DFT results

When Ag₃AsO₄ (R3c) is calculated with r2SCAN + SOC, the valence spin splitting is 6 meV, the valence spin splitting coefficient α is 0.08 eV Å and the conduction spin splitting is 0.00 meV. When NaB₁₃C₂ (Imma) is calculated with r2SCAN + SOC, the valence spin splitting is 0.00 meV, the valence spin splitting coefficient α is 0.00 eV Å, the conduction spin splitting is 0.00 meV and the conduction spin splitting coefficient α is 0.00 eV Å. When C₁₇H₁₂FN₃OS₂ (P1̄) is calculated with r2SCAN + SOC, the valence spin splitting is 0.00 meV, the valence spin splitting coefficient α is 0.00 eV Å, the conduction spin splitting is 0.00 meV and the conduction spin splitting coefficient α is 0.00 eV Å. When RbZr₂(PO₄)₃ (R3̄c) is calculated with r2SCAN + SOC, the valence spin splitting is 0.00 meV, the valence spin splitting coefficient α is 0.00 eV Å, the conduction spin splitting is 0.00 meV and the conduction spin splitting coefficient α is 0.00 eV Å.